Computed values

With r2SCAN, we obtain for monoclinic ZnSrF5 (C2/c, no. 15) a magnetic moment of 0.00 μB per atom. With r²SCAN+rVV10, we obtain for monoclinic ZrSc2Cs3Te6 (C2/m, no. 12) a volume of 35.0 Å³ per atom.